## Mg2CdZn2S5 (P2_1)
r2SCAN results
volume: 21.9 A^3/atom

## Sc3TiC2 (P6_3/mmc)
r2SCAN results
volume: 16.2 A^3/atom